1. O vacancy plus H close to the interface between monoclinic-phase HfO2(001) and amorphous SiO2, defect depth 0.5 Å from interface 2, host m-HfO2: TASK (remark: one site in one model; a metastable level in HSE06; the same calculation in HSE06 missed its lab check) trap level Et(+1/0) above EV of monoclinic HfO2 4.27 eV, trap level Et(0/-1) above EV of monoclinic HfO2 3.67 eV